Formula  Symmetry  System  Functional  Ionization potential (IP) [eV]
Mg3SSe2  I-4m2, tetragonal  (100) surface, 4.1 Å film  PBEsol  6.16